| compound | space group | functional | ΔEf [eV per atom] |
|---|---|---|---|
| AuCuBr4 | No. 1 | r2SCAN+D4 | -0.27 |